formula  symmetry  functional  onset of direct absorption at 1 per μm [eV]  theoretical onset above band gap [eV]  onset of direct absorption at 10 per μm [eV]  direct absorption at 589 nm [per μm]  efficiency of an ideal solar cell 0.5 μm thick by direct absorption [%]
orthorhombic ZnNpO4  Cmmm  r²SCAN shifted to the HSE06 gap  3.92  0.81  4.00  0.00  0.5